fcc Rh Σ3(112)[1-10] symmetrical tilt grain boundary with Cl solute, 1 solute atom per 0.71 nm² by DFT (PBEsol) (remark: the same calculation in r2SCAN missed its lab check) -> minimum segregation energy over all sites, relative to a substitutional site in bulk Rh (negative if bound) -1.12 eV